First-principles data

Task: estimate the r2SCAN+rVV10 result for tetragonal BaMn2P2 in I4/mmm.
Answer: crystal density 4.91 g cm⁻³, E_hull (compound itself excluded from the hull) -209 meV atom⁻¹ and crystal binding energy relative to isolated atoms 4.31 eV/atom

Q: What does DFT (PBE) give for orthorhombic LiVCl3 in Cmcm?
A: The crystal density is 2.02 g cm⁻³ and the crystal binding energy relative to isolated atoms is 3.61 eV/atom.

Task: estimate the DFT (PBE) result for IrB in I41md.
Answer: crystal density 15.70 g cm⁻³, E_hull (compound itself excluded from the hull) 21 meV atom⁻¹, crystal binding energy relative to isolated atoms 6.99 eV/atom and total DOS at the Fermi energy 0.40 per eV per atom

Task: estimate the r2SCAN+U result for tetragonal Ca3Mn2O7.
Answer: crystal density 4.29 g cm⁻³ and E_hull (compound itself excluded from the hull) 24 meV atom⁻¹

Task: estimate the DFT (PBE) result for HfNiRhSi in P63mc.
Answer: crystal density 10.19 g cm⁻³, E_hull (compound itself excluded from the hull) 69 meV atom⁻¹, crystal binding energy relative to isolated atoms 6.17 eV/atom and total DOS at the Fermi energy 0.55 per eV per atom

Q: What does r2SCAN meta-GGA give for tetragonal Tb2NiAl6 in I4/mmm?
A: The crystal density is 5.16 g cm⁻³, the E_hull (compound itself excluded from the hull) is 58 meV atom⁻¹ and the total DOS at the Fermi energy is 0.41 per eV per atom.

Task: estimate the DFT (PBE) result for trigonal EuAl2C2 in P-3m1.
Answer: crystal density 5.60 g cm⁻³, E_hull (compound itself excluded from the hull) 46 meV atom⁻¹, crystal binding energy relative to isolated atoms 5.11 eV/atom and total DOS at the Fermi energy 0.44 per eV per atom

Task: estimate the r2SCAN+rVV10 result for LiIrPtZn in I4/mmm.
Answer: crystal density 14.20 g cm⁻³, crystal binding energy relative to isolated atoms 4.54 eV/atom and total DOS at the Fermi energy 0.61 per eV per atom

Q: What does r2SCAN meta-GGA give for triclinic Ag6Al2Si2O9 in P-1?
A: The crystal density is 5.52 g cm⁻³, the E_hull (compound itself excluded from the hull) is 63 meV atom⁻¹ and the crystal binding energy relative to isolated atoms is 4.96 eV/atom.

Q: What does r2SCAN meta-GGA give for monoclinic IrOs2O6 in P21/c?
A: The crystal density is 11.58 g cm⁻³, the E_hull (compound itself excluded from the hull) is 47 meV atom⁻¹, the crystal binding energy relative to isolated atoms is 5.48 eV/atom and the total DOS at the Fermi energy is 0.49 per eV per atom.

Task: estimate the r2SCAN+rVV10 result for rhombohedral IrTe6Cl3 in R-3c.
Answer: crystal density 6.29 g cm⁻³, E_hull (compound itself excluded from the hull) 33 meV atom⁻¹ and crystal binding energy relative to isolated atoms 3.08 eV/atom

Task: estimate the r2SCAN meta-GGA result for scheelite-type BaMoO4 in I41/a.
Answer: crystal density 4.91 g cm⁻³, E_hull (compound itself excluded from the hull) -116 meV atom⁻¹ and crystal binding energy relative to isolated atoms 5.93 eV/atom
Experimentally, BaMoO4 (I41/a) has a density of 4.975 g/cm³ (scheelite).

Task: estimate the r2SCAN+U result for orthorhombic BaNiO2 in P212121.
Answer: crystal density 6.09 g cm⁻³

Q: What does r2SCAN meta-GGA give for monoclinic V3O2 in P21/m?
A: The crystal density is 5.91 g cm⁻³, the E_hull (compound itself excluded from the hull) is 19 meV atom⁻¹, the crystal binding energy relative to isolated atoms is 5.73 eV/atom and the total DOS at the Fermi energy is 0.21 per eV per atom.

Q: What does r2SCAN+rVV10 give for NaLiPb2F6 in Fm-3m?
A: The crystal density is 7.51 g cm⁻³, the E_hull (compound itself excluded from the hull) is 104 meV atom⁻¹ and the crystal binding energy relative to isolated atoms is 4.12 eV/atom.

Q: What does r2SCAN meta-GGA give for tetragonal SrCaCd in P42/mcm?
A: The crystal density is 3.53 g cm⁻³, the crystal binding energy relative to isolated atoms is 1.87 eV/atom and the total DOS at the Fermi energy is 0.94 per eV per atom.

Task: estimate the r2SCAN meta-GGA result for tetragonal KPd2Pb2 in I4/mmm.
Answer: crystal density 8.18 g cm⁻³, E_hull (compound itself excluded from the hull) 45 meV atom⁻¹, crystal binding energy relative to isolated atoms 3.23 eV/atom and total DOS at the Fermi energy 0.31 per eV per atom

Q: What does r2SCAN meta-GGA give for tetragonal Fe2MnAl in I4/mmm?
A: The crystal density is 6.35 g cm⁻³, the E_hull (compound itself excluded from the hull) is 79 meV atom⁻¹ and the crystal binding energy relative to isolated atoms is 4.14 eV/atom.

Q: What does DFT (PBE) give for Ba3Gd2Lu2O9 in R3?
A: The crystal density is 7.34 g cm⁻³, the E_hull (compound itself excluded from the hull) is 19 meV atom⁻¹ and the crystal binding energy relative to isolated atoms is 6.22 eV/atom.

Q: What does r2SCAN+U give for orthorhombic Ni5SbO8 in Immm?
A: The crystal density is 6.05 g cm⁻³ and the E_hull (compound itself excluded from the hull) is 68 meV atom⁻¹.

Q: What does r2SCAN meta-GGA give for NaCrH4 in P21/c?
A: The crystal density is 2.28 g cm⁻³, the E_hull (compound itself excluded from the hull) is 42 meV atom⁻¹ and the crystal binding energy relative to isolated atoms is 2.42 eV/atom.

Q: What does r2SCAN meta-GGA give for K2CuO2 in Ibam?
A: The crystal density is 3.47 g cm⁻³, the E_hull (compound itself excluded from the hull) is 135 meV atom⁻¹ and the crystal binding energy relative to isolated atoms is 3.33 eV/atom.

Q: What does r2SCAN meta-GGA give for cubic Ce2FeGa6 in Fm-3m?
A: The crystal density is 7.22 g cm⁻³, the E_hull (compound itself excluded from the hull) is 18 meV atom⁻¹, the crystal binding energy relative to isolated atoms is 3.83 eV/atom and the total DOS at the Fermi energy is 0.50 per eV per atom.

Task: estimate the r2SCAN+rVV10 result for LiCdVF6 in P-31c.
Answer: crystal density 4.41 g cm⁻³, E_hull (compound itself excluded from the hull) 7 meV atom⁻¹ and crystal binding energy relative to isolated atoms 4.49 eV/atom

Q: What does r2SCAN+rVV10 give for triclinic Na2Zn(SeO4)2·2H2O in P-1?
A: The crystal density is 3.60 g cm⁻³, the E_hull (compound itself excluded from the hull) is -16 meV atom⁻¹ and the crystal binding energy relative to isolated atoms is 3.75 eV/atom.

Q: What does r2SCAN meta-GGA give for Mn2Co in Pnma?
A: The crystal density is 7.46 g cm⁻³, the crystal binding energy relative to isolated atoms is 3.82 eV/atom and the total DOS at the Fermi energy is 0.19 per eV per atom.

Q: What does r2SCAN+D3 give for tetragonal RbAuCl3 in I4/mmm?
A: The crystal density is 4.57 g cm⁻³ and the E_hull (compound itself excluded from the hull) is 2 meV atom⁻¹.

Task: estimate the r2SCAN+U result for Li2FeAlO4 in P2/m.
Answer: crystal density 3.88 g cm⁻³ and E_hull (compound itself excluded from the hull) 32 meV atom⁻¹

Q: What does r2SCAN+U give for Zr2Mo2I5Cl9 in P1?
A: The crystal density is 3.45 g cm⁻³.

Task: estimate the DFT (PBE) result for cubic CuV2Se4 in Fd-3m.
Answer: crystal density 5.62 g cm⁻³, crystal binding energy relative to isolated atoms 4.10 eV/atom and total DOS at the Fermi energy 1.29 per eV per atom

Task: estimate the r2SCAN meta-GGA result for dolomite-type MgCd(CO3)2 in R-3.
Answer: crystal density 4.14 g cm⁻³ and crystal binding energy relative to isolated atoms 5.37 eV/atom

Task: estimate the r2SCAN meta-GGA result for tetragonal SrNi2P2 in I4/mmm.
Answer: crystal density 5.27 g cm⁻³, E_hull (compound itself excluded from the hull) -1 meV atom⁻¹, crystal binding energy relative to isolated atoms 4.45 eV/atom and total DOS at the Fermi energy 0.59 per eV per atom